* N2 O1 Si2 (space group Cmc2_1), sinoite structure, axes c < b < a, uniaxial tension along [001], other stresses relaxed: r²SCAN shortest Si-N distance (among the unstrained crystal's neighbours, at the highest stress) 1.75 Å, longest Si-N distance (among the unstrained crystal's neighbours, at the highest stress) 2.01 Å, shortest Si-O distance (among the unstrained crystal's neighbours, at the highest stress) 1.62 Å, longest Si-O distance (among the unstrained crystal's neighbours, at the highest stress) 1.62 Å